Formula	Symmetry	Method	Result
monoclinic C14H12N2NiO4	P21/c	r2SCAN+rVV10	ΔE(VB1–VB2) 0.00 eV
cubic Tb3SiBr3	I4132	r2SCAN+rVV10	L* value 56; color coordinate a* 0.00; CIE 1976 b* coordinate 9; CIE 1976 a,b chroma 9